Relaxed structures from a DFT study of atomic Al adsorbed on Al/Ni-terminated NiAl(110) precovered with 5.3 Al(CH3) per nm²

They can include metastable forms and reference structures, such as a clean host or a free molecule. Learned potentials proposed many of the starting structures, and made any amorphous part.

A slab (Al38C5H15Ni32), relaxed in rev-vdW-DF2 with the first 32 atoms held:
90
Lattice="9.9787 0 0 -3.3262 9.408 0 0 0 25" pbc="T T F"
Ni 0 0 6
Al 2.495 0 6
Ni 4.989 0 6
Al 7.484 0 6
Al -0.832 2.352 6
Ni 1.663 2.352 6
Al 4.158 2.352 6
Ni 6.652 2.352 6
Ni -1.663 4.704 6
Al 0.832 4.704 6
Ni 3.326 4.704 6
Al 5.821 4.704 6
Al -2.495 7.056 6
Ni 0 7.056 6
Al 2.495 7.056 6
Ni 4.989 7.056 6
Al 0.832 1.176 8.037
Ni 3.326 1.176 8.037
Al 5.821 1.176 8.037
Ni 8.316 1.176 8.037
Ni 0 3.528 8.037
Al 2.495 3.528 8.037
Ni 4.989 3.528 8.037
Al 7.484 3.528 8.037
Al -0.832 5.88 8.037
Ni 1.663 5.88 8.037
Al 4.158 5.88 8.037
Ni 6.653 5.88 8.037
Ni -1.663 8.232 8.037
Al 0.832 8.232 8.037
Ni 3.326 8.232 8.037
Al 5.821 8.232 8.037
Ni 6.648 2.34 10.049
Ni -1.653 4.714 10.05
Ni 3.335 4.698 10.05
Al 5.83 4.699 10.013
Ni -0.002 0.006 10.073
Al 2.481 0.009 10.113
Al 4.14 2.328 10.065
Ni 1.656 2.351 10.073
Al 9.139 2.357 10.05
Al 0.845 4.724 10.058
Al -2.478 7.081 10.066
Ni 0 7.076 10.057
Al 2.503 7.051 10.108
Ni 4.998 7.051 10.053
Ni 1.643 9.401 10.054
Al 4.143 9.389 10.059
Ni 8.285 1.178 12.019
Ni 5.035 3.542 11.974
Ni -0.013 3.557 12.018
Ni 6.655 5.834 11.976
Al 0.763 1.224 12.149
Al 5.817 1.173 12.076
Al 2.504 3.528 12.084
Al 4.22 5.836 12.147
Al -0.828 5.881 12.083
Al 0.816 8.243 12.086
Al 5.821 8.227 12.091
Ni 3.316 1.216 12.248
Al 7.495 3.521 12.193
Ni 1.692 5.857 12.186
Ni 3.356 8.212 12.188
Ni -1.704 8.224 12.25
Al 7.516 0.096 14.029
Al 4.327 2.534 13.975
Al 0.781 4.622 14.03
Al 7.366 6.836 13.977
Al 2.471 0.016 14.098
Al 2.443 7.09 14.1
C 7.852 0.54 15.92
C 4.626 2.863 15.892
C 0.529 4.096 15.913
C 7.144 6.44 15.893
H 8.233 1.569 16.01
H 0.285 3.024 15.978
H 5.535 3.471 16.023
H 6.953 5.363 16.022
C 2.275 0.156 16.059
H 3.785 3.416 16.341
H 6.283 6.982 16.316
H 2.36 1.2 16.394
H -0.306 4.659 16.361
H -2.03 9.182 16.386
H 5.276 9.268 16.355
H 6.937 0.454 16.525
H 4.755 1.928 16.458
H 1.425 4.29 16.521
H -1.945 6.706 16.483
H -0.274 8.98 16.579

A slab (Al38C5H15Ni32), relaxed in rev-vdW-DF2 with the first 32 atoms held:
90
Lattice="9.9787 0 0 -3.3262 9.408 0 0 0 25" pbc="T T F"
Ni 0 0 6
Al 2.495 0 6
Ni 4.989 0 6
Al 7.484 0 6
Al -0.832 2.352 6
Ni 1.663 2.352 6
Al 4.158 2.352 6
Ni 6.652 2.352 6
Ni -1.663 4.704 6
Al 0.832 4.704 6
Ni 3.326 4.704 6
Al 5.821 4.704 6
Al -2.495 7.056 6
Ni 0 7.056 6
Al 2.495 7.056 6
Ni 4.989 7.056 6
Al 0.832 1.176 8.037
Ni 3.326 1.176 8.037
Al 5.821 1.176 8.037
Ni 8.316 1.176 8.037
Ni 0 3.528 8.037
Al 2.495 3.528 8.037
Ni 4.989 3.528 8.037
Al 7.484 3.528 8.037
Al -0.832 5.88 8.037
Ni 1.663 5.88 8.037
Al 4.158 5.88 8.037
Ni 6.653 5.88 8.037
Ni -1.663 8.232 8.037
Al 0.832 8.232 8.037
Ni 3.326 8.232 8.037
Al 5.821 8.232 8.037
Al 4.157 2.352 10.019
Ni 6.656 2.352 10.049
Ni 1.651 9.406 10.048
Al -0.831 2.353 10.059
Ni 1.659 2.353 10.051
Ni -1.652 4.716 10.082
Al 0.849 4.717 10.058
Ni 3.338 4.706 10.05
Al 5.847 4.72 10.062
Al -2.495 7.056 10.11
Ni -0.016 7.054 10.061
Al 2.494 7.056 10.096
Ni 5.002 7.056 10.056
Al -0.857 9.392 10.063
Al 4.14 9.396 10.055
Ni 6.643 9.4 10.078
Ni 8.268 1.147 12.028
Ni 3.318 1.191 11.982
Ni 4.996 3.513 11.98
Ni 0.048 3.559 12.033
Al 0.765 1.232 12.143
Al 5.762 1.22 12.139
Al 2.554 3.483 12.14
Al 7.553 3.471 12.135
Al -0.852 5.902 12.111
Al 4.155 5.882 12.074
Al 0.838 8.229 12.067
Al 5.835 8.215 12.093
Ni 1.662 5.825 12.172
Ni 6.633 5.783 12.243
Ni -1.642 8.327 12.244
Ni 3.328 8.288 12.168
Al 7.56 0.043 14.043
Al 2.678 0.18 13.994
Al 5.666 4.499 13.992
Al 0.767 4.657 14.046
Al 2.493 7.061 14.067
Al 7.449 7.079 14.063
C 7.863 0.507 15.932
C 2.862 0.575 15.912
C 5.537 4.063 15.906
C 0.476 4.194 15.939
H 8.648 1.275 16.019
H 5.149 3.039 16.024
C 7.36 7.118 16.039
H 3.615 1.364 16.061
H -0.421 3.564 16.05
H 1.908 0.936 16.332
H 1.339 3.624 16.32
H 6.94 0.91 16.38
H 6.52 4.115 16.4
H 4.855 4.746 16.436
H 6.404 6.714 16.404
H -2.513 8.141 16.429
H -1.812 6.507 16.477
H 4.839 9.038 16.524
H -0.154 9.099 16.489
H 0.361 5.085 16.573

A slab (Al38C5H15Ni32), relaxed in rev-vdW-DF2 with the first 32 atoms held:
90
Lattice="9.9787 0 0 -3.3262 9.408 0 0 0 25" pbc="T T F"
Ni 0 0 6
Al 2.495 0 6
Ni 4.989 0 6
Al 7.484 0 6
Al -0.832 2.352 6
Ni 1.663 2.352 6
Al 4.158 2.352 6
Ni 6.652 2.352 6
Ni -1.663 4.704 6
Al 0.832 4.704 6
Ni 3.326 4.704 6
Al 5.821 4.704 6
Al -2.495 7.056 6
Ni 0 7.056 6
Al 2.495 7.056 6
Ni 4.989 7.056 6
Al 0.832 1.176 8.037
Ni 3.326 1.176 8.037
Al 5.821 1.176 8.037
Ni 8.316 1.176 8.037
Ni 0 3.528 8.037
Al 2.495 3.528 8.037
Ni 4.989 3.528 8.037
Al 7.484 3.528 8.037
Al -0.832 5.88 8.037
Ni 1.663 5.88 8.037
Al 4.158 5.88 8.037
Ni 6.653 5.88 8.037
Ni -1.663 8.232 8.037
Al 0.832 8.232 8.037
Ni 3.326 8.232 8.037
Al 5.821 8.232 8.037
Ni 3.323 4.704 10.049
Al 5.822 4.704 10.019
Ni 5.001 7.058 10.047
Ni 0.016 0.002 10.061
Al 2.495 -0.001 10.11
Ni 4.977 0.001 10.056
Al 7.484 0 10.096
Ni 1.652 2.34 10.082
Al 4.132 2.336 10.062
Ni 6.641 2.35 10.05
Al 9.13 2.339 10.058
Ni -1.659 4.704 10.051
Al 0.831 4.702 10.059
Al -2.469 7.072 10.063
Ni 0.01 7.064 10.078
Al 2.512 7.069 10.055
Ni -0.048 3.497 12.033
Ni 4.983 3.543 11.98
Ni 1.711 5.909 12.028
Ni 6.661 5.865 11.982
Al 0.852 1.155 12.112
Al 5.824 1.174 12.074
Al 2.426 3.585 12.136
Al 7.425 3.573 12.139
Al -0.765 5.824 12.143
Al 4.216 5.836 12.139
Al 0.817 8.249 12.092
Al 5.815 8.234 12.066
Ni 8.317 1.231 12.171
Ni 3.346 1.273 12.242
Ni -1.684 8.137 12.245
Ni 3.324 8.176 12.168
Al -0.769 2.4 14.046
Al 4.314 2.555 13.992
Al 7.3 6.877 13.995
Al 2.417 7.014 14.043
Al -0.795 9.385 14.063
Al 4.162 9.401 14.067
C -0.488 2.863 15.94
C 4.447 2.988 15.906
C 2.111 6.547 15.932
C 7.113 6.483 15.912
H 4.856 4.003 16.027
H 1.287 5.822 16.02
C -0.698 9.349 16.039
H 0.376 3.538 16.052
H 6.355 5.699 16.061
H 8.601 3.381 16.334
H -1.915 6.116 16.333
H 3.599 0.315 16.395
H 5.113 2.291 16.439
H 3.461 2.955 16.396
H 3.016 6.088 16.362
H -0.835 8.333 16.435
H 1.846 0.581 16.479
H 1.864 7.432 16.538
H 6.808 7.369 16.489
H -0.32 1.973 16.564

A slab (Al38C5H15Ni32), relaxed in rev-vdW-DF2 with the first 32 atoms held:
90
Lattice="9.9787 0 0 -3.3262 9.408 0 0 0 25" pbc="T T F"
Ni 0 0 6
Al 2.495 0 6
Ni 4.989 0 6
Al 7.484 0 6
Al -0.832 2.352 6
Ni 1.663 2.352 6
Al 4.158 2.352 6
Ni 6.652 2.352 6
Ni -1.663 4.704 6
Al 0.832 4.704 6
Ni 3.326 4.704 6
Al 5.821 4.704 6
Al -2.495 7.056 6
Ni 0 7.056 6
Al 2.495 7.056 6
Ni 4.989 7.056 6
Al 0.832 1.176 8.037
Ni 3.326 1.176 8.037
Al 5.821 1.176 8.037
Ni 8.316 1.176 8.037
Ni 0 3.528 8.037
Al 2.495 3.528 8.037
Ni 4.989 3.528 8.037
Al 7.484 3.528 8.037
Al -0.832 5.88 8.037
Ni 1.663 5.88 8.037
Al 4.158 5.88 8.037
Ni 6.653 5.88 8.037
Ni -1.663 8.232 8.037
Al 0.832 8.232 8.037
Ni 3.326 8.232 8.037
Al 5.821 8.232 8.037
Ni -0.002 0.011 10.047
Al 7.484 0.001 10.019
Ni 4.99 7.053 10.049
Al 2.495 0.001 10.096
Al 4.151 2.332 10.058
Al -0.825 2.382 10.063
Ni 1.66 2.368 10.061
Ni 6.65 2.356 10.051
Ni -1.66 4.716 10.077
Al 0.831 4.704 10.11
Ni 3.318 4.69 10.082
Al 5.819 4.703 10.059
Ni 0.005 7.044 10.056
Al 2.488 7.027 10.062
Al -2.489 7.077 10.055
Ni 1.665 9.397 10.05
Ni 8.299 1.179 11.982
Ni 4.976 3.472 12.033
Ni 6.664 5.935 12.028
Ni 3.343 8.231 11.981
Al 5.882 1.135 12.14
Al 0.836 1.171 12.066
Al 2.467 3.54 12.112
Al 7.409 3.572 12.143
Al 4.234 5.834 12.136
Al -0.811 5.872 12.091
Al 0.828 8.234 12.074
Al 5.759 8.272 12.139
Ni 3.377 1.196 12.171
Ni -0.083 3.477 12.244
Ni 1.748 5.931 12.243
Ni -1.716 8.212 12.168
Al 9.039 2.118 13.994
Al 4.18 2.427 14.046
Al 7.47 6.968 14.043
Al 2.634 7.271 13.993
Al 2.487 0.002 14.067
Al 0.795 4.731 14.063
C 8.726 1.811 15.911
C 4.518 2.852 15.941
C 7.132 6.522 15.931
C 2.993 7.54 15.908
C 0.72 4.801 16.039
H 6.746 5.494 16.019
H 3.817 8.26 16.031
H 8.251 0.829 16.059
H 4.865 3.891 16.05
H 5.302 2.187 16.339
H 8.051 2.577 16.326
H -0.216 4.37 16.423
H 0.792 5.835 16.406
H 3.283 6.599 16.4
H 6.378 7.206 16.353
H 2.113 7.942 16.436
H -0.318 1.831 16.492
H 1.557 4.235 16.481
H -1.936 6.607 16.543
H 3.62 2.713 16.562

A slab (Al38C5H15Ni32), relaxed in rev-vdW-DF2 with the first 32 atoms held:
90
Lattice="9.9787 0 0 -3.3262 9.408 0 0 0 25" pbc="T T F"
Ni 0 0 6
Al 2.495 0 6
Ni 4.989 0 6
Al 7.484 0 6
Al -0.832 2.352 6
Ni 1.663 2.352 6
Al 4.158 2.352 6
Ni 6.652 2.352 6
Ni -1.663 4.704 6
Al 0.832 4.704 6
Ni 3.326 4.704 6
Al 5.821 4.704 6
Al -2.495 7.056 6
Ni 0 7.056 6
Al 2.495 7.056 6
Ni 4.989 7.056 6
Al 0.832 1.176 8.037
Ni 3.326 1.176 8.037
Al 5.821 1.176 8.037
Ni 8.316 1.176 8.037
Ni 0 3.528 8.037
Al 2.495 3.528 8.037
Ni 4.989 3.528 8.037
Al 7.484 3.528 8.037
Al -0.832 5.88 8.037
Ni 1.663 5.88 8.037
Al 4.158 5.88 8.037
Ni 6.653 5.88 8.037
Ni -1.663 8.232 8.037
Al 0.832 8.232 8.037
Ni 3.326 8.232 8.037
Al 5.821 8.232 8.037
Ni 1.652 2.346 10.044
Al 4.145 2.348 10.018
Al 0.84 4.701 10.015
Ni 3.336 4.714 10.047
Ni 5.006 0.004 10.07
Al 7.478 0.008 10.117
Ni 6.644 2.346 10.066
Al 9.13 2.327 10.062
Ni -1.658 4.709 10.069
Al 5.838 4.73 10.065
Ni -0.004 7.046 10.052
Al 7.487 7.044 10.103
Al 2.511 7.079 10.064
Ni 5 7.074 10.08
Al -0.842 9.394 10.083
Ni 6.634 9.389 10.059
Ni 3.329 1.235 12.03
Ni 0.048 3.534 11.974
Ni 4.938 3.514 11.967
Ni 1.664 5.845 11.982
Al 0.83 1.173 12.074
Al 7.484 3.528 12.067
Al 4.154 5.879 12.094
Al 0.821 8.231 12.062
Al 5.818 8.234 12.104
Al 5.78 1.22 12.167
Al 2.49 3.543 12.201
Al -0.772 5.834 12.161
Ni -1.64 8.206 12.187
Ni 3.272 8.229 12.248
Ni 8.315 1.226 12.257
Ni 6.67 5.842 12.26
Al 2.61 0.16 14.003
Al -0.682 2.562 13.98
Al 5.691 4.487 13.971
Al 2.317 6.888 13.982
Al 7.469 7.094 14.103
Al 4.201 9.376 14.093
C -0.523 2.997 15.894
C 5.485 4.043 15.877
C 2.018 6.551 15.899
H 5.043 3.037 15.967
H -0.311 4.072 16.008
H 1.286 5.738 16.019
C 7.446 7.047 16.081
C 4.285 9.354 16.068
H 8.6 0.267 16.43
H 0.31 2.442 16.354
H 6.447 4.051 16.412
H 4.813 4.749 16.389
H 2.942 6.246 16.413
H -1.791 6.315 16.443
H 1.627 7.445 16.41
H 6.862 0.638 16.487
H 8.541 2.764 16.458
H 6.464 6.746 16.475
H -2.273 8.024 16.516
H 4.081 8.355 16.479

A slab (Al37C5H15Ni32), relaxed in rev-vdW-DF2 with the first 32 atoms held:
89
Lattice="9.9787 0 0 -3.3262 9.408 0 0 0 25" pbc="T T F"
Ni 0 0 6
Al 2.495 0 6
Ni 4.989 0 6
Al 7.484 0 6
Al -0.832 2.352 6
Ni 1.663 2.352 6
Al 4.158 2.352 6
Ni 6.652 2.352 6
Ni -1.663 4.704 6
Al 0.832 4.704 6
Ni 3.326 4.704 6
Al 5.821 4.704 6
Al -2.495 7.056 6
Ni 0 7.056 6
Al 2.495 7.056 6
Ni 4.989 7.056 6
Al 0.832 1.176 8.037
Ni 3.326 1.176 8.037
Al 5.821 1.176 8.037
Ni 8.316 1.176 8.037
Ni 0 3.528 8.037
Al 2.495 3.528 8.037
Ni 4.989 3.528 8.037
Al 7.484 3.528 8.037
Al -0.832 5.88 8.037
Ni 1.663 5.88 8.037
Al 4.158 5.88 8.037
Ni 6.653 5.88 8.037
Ni -1.663 8.232 8.037
Al 0.832 8.232 8.037
Ni 3.326 8.232 8.037
Al 5.821 8.232 8.037
Al 9.143 2.355 10.044
Al 5.821 4.704 10.021
Al 2.5 7.052 10.043
Ni 0.009 0.007 10.083
Al 2.496 0 10.116
Al 7.485 0 10.057
Ni 1.658 2.341 10.082
Al 4.14 2.326 10.072
Ni 6.646 2.347 10.057
Ni -1.661 4.712 10.056
Al 0.832 4.704 10.058
Ni 3.325 4.696 10.054
Al -2.477 7.08 10.071
Ni 0.004 7.064 10.078
Ni 4.997 7.06 10.055
Ni 1.658 9.402 10.079
Ni 8.325 1.222 12.044
Ni -0.042 3.503 12.044
Ni 4.995 3.533 11.986
Ni 1.706 5.904 12.043
Ni 6.648 5.873 11.987
Ni 3.32 8.186 12.04
Al 5.886 1.137 12.141
Al 0.865 1.153 12.117
Al 2.435 3.577 12.132
Al 7.424 3.571 12.135
Al -0.772 5.832 12.137
Al 4.217 5.837 12.135
Al 0.804 8.252 12.102
Al 5.756 8.271 12.136
Ni 3.392 1.27 12.261
Ni -1.73 8.139 12.255
Al -0.818 2.341 13.962
Al 4.299 2.585 14
Al 7.325 6.84 13.998
Al 2.475 7.077 13.96
Al -0.805 9.387 14.062
C 9.107 2.373 15.926
C 4.509 2.969 15.917
C 7.087 6.496 15.919
C 2.523 7.051 15.924
H 4.973 3.958 16.05
C -0.769 9.313 16.04
H 6.326 5.715 16.07
H 8.89 1.373 16.335
H 0.085 2.717 16.349
H 8.318 3.058 16.277
H 1.726 6.41 16.334
H 3.489 6.659 16.281
H 2.394 8.063 16.34
H 5.156 2.225 16.412
H 3.54 2.974 16.441
H -1.954 6.144 16.38
H -0.631 8.28 16.392
H 1.606 0.273 16.46
H 3.367 0.515 16.464
H 6.766 7.398 16.462
